Computed values

Compound & System & Method & Remark & Result \\
\hline
OH-terminated amorphous SiO$_{2}$ (4.1 OH nm⁻²) & reaction [C2F3O2]* + MoO2Cl2 → Cl* + [C2F3O2]MoO2Cl at a full inhibitor layer of CF3COOH (bound by CF3COOH + OH* → C2O2F3* + H2O; 3.4 per nm²), less one molecule per cell,, 1.45 nm² cell, gas at 10 Pa & transition-state theory on rev-vdW-DF2//r2SCAN+rVV10 & not checked against measurements; an unconfirmed saddle; one patch of a glass that a learned potential made; the slab has a lower form; with estimated vibrations & log10[k(400 °C)/s⁻¹] for the adsorbed precursor state reacting 1.0 \\
amorphous Al2O3 with 7.2 OH per nm² & reaction O-H* + AlMe3 → O-AlMe2* + CH4 (AlMe3 = trimethylaluminium) at a full inhibitor layer of aniline (bound by aniline + OH* → C6H6N* + H2O; 4.5 per nm²), less one molecule per cell,, 1.11 nm² cell, gas at 10 Pa & transition-state theory on HSE06-D3(BJ)//r2SCAN+rVV10 & not checked against measurements; one patch of a glass that a learned potential made; the slab has a lower form; with estimated vibrations & log10[k(250 °C)/s⁻¹] for the adsorbed precursor state reacting -0.7 \\
pristine Cu(111) & reaction Ru(EtCp)2 → Ru(EtCp)* + EtCp* (Ru(EtCp)2 = bis(ethylcyclopentadienyl)ruthenium), 0.88 nm² cell, gas at 10 Pa & transition-state theory on optB88-vdW//r2SCAN+rVV10 & r2SCAN+rVV10 missed its lab check on sticking probabilities; from a constrained structure, not a true saddle; with estimated vibrations & log10[k(250 °C)/s⁻¹] for the adsorbed precursor state reacting 4.6 \\
pristine Ru(0001) & reaction [C5H7O2]* + RuCpEt(CO)2 → [C5H7O2]Ru(C5H5)Et(CO)* + CO (RuCpEt(CO)2 = dicarbonyl(cyclopentadienyl)(ethyl)ruthenium) at a full inhibitor layer of acetylacetone (enol) (bound by Hacac → C5H7O2* + ½ H2; 2.5 per nm²), less one molecule per cell,, 1.57 nm² cell, gas at 10 Pa & transition-state theory on optB88-vdW//r2SCAN+rVV10 & not checked against measurements; from a constrained structure, not a true saddle; with estimated vibrations & log10[k(250 °C)/s⁻¹] for the adsorbed precursor state reacting -0.2 \\
OH-terminated amorphous TiO$_{2}$ (4.1 OH nm⁻²) & reaction O-[C3H9Si]* + HfCl4 → O-HfCl3* + [C3H9Si]Cl at a full inhibitor layer of (dimethylamino)trimethylsilane (bound by SiMe3(NMe2) + H* → SiC3H9* + C2H7N; 3.4 per nm²), less one molecule per cell,, 1.46 nm² cell, gas at 10 Pa & transition-state theory on HSE06-D3(BJ)//r2SCAN+rVV10 & not checked against measurements; one patch of a glass that a learned potential made; with estimated vibrations & log10[k(250 °C)/s⁻¹] for the adsorbed precursor state reacting -4.4 \\
4H-SiC(0001), with one OH on each top Si atom & reaction O-H* + MoOCl4 → O-MoCl4(OH)*, 0.98 nm² cell, gas at 10 Pa & transition-state theory on optB88-vdW//r2SCAN+rVV10 & r2SCAN+rVV10 missed its lab check on sticking probabilities; a lower path may exist; an electron probably moves on adsorption; on the hexagonally stacked one of this polytype's two terraces; with estimated vibrations & log10[k(250 °C)/s⁻¹] for the adsorbed precursor state reacting -0.4 \\
OH-terminated amorphous InGaZnO$_{4}$ (6.9 OH nm⁻²) & reaction HfCl4 → HfCl4* (between the inhibitors) at a full inhibitor layer of (dimethylamino)trimethylsilane (bound by SiMe3(NMe2) + H* → SiC3H9* + C2H7N; 3.4 per nm²), less one molecule per cell,, 1.16 nm² cell, gas at 10 Pa & transition-state theory on ωB97M-V//r2SCAN+rVV10 & not checked against measurements; from a constrained structure, not a true saddle; one patch of a glass that a learned potential made; the slab has a lower form; the top may be a constrained point on the way into the layer; with estimated vibrations & log10[k(250 °C)/s⁻¹] for the adsorbed precursor state reacting 9.7 \\
hydroxylated monoclinic ZrO2(-111), with 4.5 bridging OH per nm² & reaction O-H* + HfCl4 → O-HfCl3* + HCl at a full inhibitor layer of (dimethylamino)trimethylsilane (bound by SiMe3(NMe2) + H* → SiC3H9* + C2H7N; 3.0 per nm²), 1.33 nm² cell, gas at 10 Pa & transition-state theory on HSE06-D3(BJ)//r2SCAN+rVV10 & not checked against measurements; a higher saddle may lie on the way; from a constrained structure, not a true saddle; the true top may be higher; with estimated vibrations & log10[k(250 °C)/s⁻¹] for the adsorbed precursor state reacting 2.4 \\
amorphous Si3N4 with 4.3 NH2 and 4.3 NH per nm² & reaction [C2H3O2]* + HfCp2Me2 → Me* + [C2H3O2]Hf(C5H5)2Me (HfCp2Me2 = bis(cyclopentadienyl)dimethylhafnium) at a full inhibitor layer of acetic acid (bound by AcOH + NH2* → C2H3O2* + NH3; 4.3 per nm²), 1.16 nm² cell, gas at 10 Pa & transition-state theory on optB88-vdW//r2SCAN+rVV10 & not checked against measurements; from a constrained structure, not a true saddle; its edge-sharing tetrahedra may be unusually reactive; one patch of a glass that a learned potential made; other bonds change too; the slab has a lower form; the true top may be higher; with estimated vibrations & log10[k(250 °C)/s⁻¹] for the adsorbed precursor state reacting -13.1 \\
bare TiN(100) surface & reaction IMe → C5H8N2* (in which its C bonds to the surface's N; IMe = 1,3-dimethylimidazol-2-ylidene), 1.16 nm² cell, gas at 10 Pa & transition-state theory on optB88-vdW//r2SCAN+rVV10 & r2SCAN+rVV10 missed its lab check on sticking probabilities & log10[k(250 °C)/s⁻¹] for the adsorbed precursor state reacting 4.5 \\
pristine W(110) & reaction HfCp2Me2 → Hf(C5H5)2Me* + Me* (HfCp2Me2 = bis(cyclopentadienyl)dimethylhafnium) at a full inhibitor layer of bis(dimethylamino)dimethylsilane (bound by SiMe2(NMe2)2 → SiC4H12N* + C2H6N*; 1.3 per nm²), 1.48 nm² cell, gas at 10 Pa & transition-state theory on optB88-vdW//r2SCAN+rVV10 & not checked against measurements; an unconfirmed saddle; the inhibitors move aside, over an unknown barrier; with estimated vibrations & log10[k(250 °C)/s⁻¹] for the adsorbed precursor state reacting -10.7 \\
Cu$_{2}$O(100) surface bearing 5.6 bridging OH groups per nm², representing the native oxide of copper & reaction AlMe2(OiPr) → AlMe(OiPr)* + Me* (AlMe2(OiPr) = isopropoxodimethylaluminium), 1.43 nm² cell, gas at 10 Pa & transition-state theory on HSE06-D3(BJ)//r2SCAN+rVV10 & r2SCAN+rVV10 missed its lab check on sticking probabilities; includes a rearrangement of the surface; with estimated vibrations & log10[k(250 °C)/s⁻¹] for the adsorbed precursor state reacting 1.4 \\
OH-terminated amorphous HfO$_{2}$ (6.7 OH nm⁻²) & reaction BuNH2 → C4H10N* + H* (by N-H scission; BuNH2 = butylamine), 1.19 nm² cell, gas at 10 Pa & transition-state theory on optB88-vdW//r2SCAN+rVV10 & r2SCAN+rVV10 missed its lab check on sticking probabilities; a lower path may exist; one patch of a glass that a learned potential made; with estimated vibrations & log10[k(250 °C)/s⁻¹] for the adsorbed precursor state reacting 1.5 \\
pristine Mo(110) & reaction [C4H9S]* + Mo(NtBu)2(NMe2)2 → NMe2* + [C4H9S]Mo(NtBu)2(NMe2) (Mo(NtBu)2(NMe2)2 = bis(tert-butylimido)bis(dimethylamido)molybdenum) at a full inhibitor layer of butanethiol (bound by BuSH → C4H9S* + ½ H2; 5.9 per nm²), 1.54 nm² cell, gas at 10 Pa & transition-state theory on rev-vdW-DF2//r2SCAN+rVV10 & not checked against measurements; a surface atom is drawn up, over an unknown barrier; an inhibitor lifts off the surface, over an unknown barrier; from a constrained structure, not a true saddle; with estimated vibrations & log10[k(250 °C)/s⁻¹] for the adsorbed precursor state reacting -71.1 \\
amorphous MoO$_{3}$ with an OH density of 4.1 nm⁻², as a model of native Mo oxide & reaction Ru(tmm)(CO)3 → Ru(tmm)(CO)2* + CO (Ru(tmm)(CO)3 = tricarbonyl(trimethylenemethane)ruthenium) at a full inhibitor layer of acetic acid (bound by AcOH + OH* → C2H3O2* + H2O; 4.1 per nm²), less one molecule per cell,, 1.46 nm² cell, gas at 10 Pa & transition-state theory on optB88-vdW//r2SCAN+rVV10 & not checked against measurements; a structure isn't fully relaxed; from a constrained structure, not a true saddle; one patch of a glass that a learned potential made; the reference layer relaxed to a lower form; with estimated vibrations & log10[k(250 °C)/s⁻¹] for the adsorbed precursor state reacting -2.5 \\
amorphous WO$_{3}$ with 4.1 OH/nm² (model of the native oxide on W) & reaction O-H* + MoCl5 → O-MoCl4* + HCl at a full inhibitor layer of butanethiol (bound by BuSH + OH* → C4H9S* + H2O; 4.1 per nm²), less one molecule per cell,, 1.46 nm² cell, gas at 10 Pa & transition-state theory on optB88-vdW//r2SCAN+rVV10 & not checked against measurements; from a constrained structure, not a true saddle; one patch of a glass that a learned potential made; the constraint may raise the top; the true top may be higher; with estimated vibrations & log10[k(400 °C)/s⁻¹] for the adsorbed precursor state reacting -1.1 \\
AlN(0001) with 3/4 ML NH$_{2}$ and 1/4 ML NH$_{3}$ on the top-layer Al atoms & reaction N-H* + Ru(C6H6)(chd) → N-Ru(C6H6)(chd·H)* (Ru(C6H6)(chd) = (benzene)(1,3-cyclohexadiene)ruthenium), 1.00 nm² cell, gas at 10 Pa & transition-state theory on ωB97M-V//r2SCAN+rVV10 & r2SCAN+rVV10 missed its lab check on sticking probabilities; a lower path may exist; the polar slab has an unscreened field & log10[k(250 °C)/s⁻¹] for the adsorbed precursor state reacting -13.0 \\